interstitial oxygen near the interface between amorphous HfO2 and the underlying amorphous InGa3Zn2O8 (depth 0.1 Å in a-HfO2 from interface 2, q = +2: 1 Hf and 2 O neighbours, q = -2: 2 Hf and 1 In neighbours) was studied in r2SCAN (remark: one site in one model; a metastable level in HSE06; the glass itself may hold the carrier; not converged with the cell's size; the same calculation in HSE06 missed its lab check), where its -1/-2 trap level above the valence band edge of amorphous InGa3Zn2O8 equals 0.74 eV.

an O vacancy with added N near the interface of amorphous Al2O3 on amorphous InGa3Zn2O8 (1.2 Å into the amorphous Al2O3 from interface 1) was studied in HISS (remark: one site in one model; a metastable level in HSE06; the passivant doesn't stay bonded at the defect; includes a wider rearrangement of the stack; an unsure charge correction; the same calculation in HSE06 missed its lab check), where its +4/+3 trap level above the valence band edge of amorphous InGa3Zn2O8 equals 2.21 eV.